Computed values

formula	symmetry	case	functional	remark	result
hexagonal TiCuSi	P63/mmc, no. 194	-	SevenNet-0 (machine-learned potential)	-	lowest optical-branch frequency at the BZ center (negative for an imaginary mode) 59.66 cm⁻¹
indium(II) telluride-I	-	uniaxial [001] strain of +2.4%	PET-OMat-S (machine-learned potential)	-	E(ε) − E(0) 2.279 meV atom⁻¹; σ_uniaxial (tensile > 0) 0.892 GPa
tetragonal MnCu3Zn4	P4/mmm, no. 123	-	DFT-PBEsol	-	N(E) within ~0.2 eV of EF 0.348 states/eV per atom; spin polarization near the Fermi level -19.46 %; maximum site-projected spin moment 2.679 μB; magnetocrystalline anisotropy energy (positive for an easy axis) 0.048 meV atom⁻¹; MAE density (easy axis if positive) 0.625 MJ/m³; element-resolved orbital moment for the most magnetic element 0.013 μB
cubic Ru6CoIr	Pm-3, no. 200	-	MACE-MPA-0 (machine-learned potential)	without LO-TO splitting	highest Γ-point phonon frequency 315 cm⁻¹
Cr2GaN	R-3m	-	DFT-HSE06	-	theoretical band gap 0.00 eV
tetragonal Fe6CoPt2Ru	P4mm, no. 99	-	DFT-PBEsol	-	atomic volume 12.2 Å³ per atom
monoclinic YCuSTe	P21/c, no. 14	-	DFT-HSE06	-	a-axis length 6.329 Å; cell length b 7.410 Å; unit-cell parameter c 7.393 Å; crystal density 5.989 g/cm³; avg. NN distance rNN 2.491 Å; angle between the a and c axes of the conventional cell 93.41 deg
rhombohedral Sc3VHf3N8	R-3m, no. 166	-	DFT-PBEsol	-	formation energy from the elements -1.83 eV per atom
hexagonal Zr3NiGa2Al3	P-62m, no. 189	-	SevenNet-l3i5 (machine-learned potential)	-	formation energy from the elements -0.68 eV per atom
CrGa3	I4/mmm	-	DFT-PBEsol	not the ground state	lowest optical-branch frequency at the BZ center (negative for an imaginary mode) 85.56 cm⁻¹
orthorhombic PbAu2SiSe4	I222, no. 23	-	MACE-MPA-0 (machine-learned potential)	without LO-TO splitting	highest Γ-point phonon frequency 356 cm⁻¹
ZnGa2S4	P-3m1	-	SevenNet-0+D3(BJ) (machine-learned potential)	-	atomic volume 20.0 Å³ per atom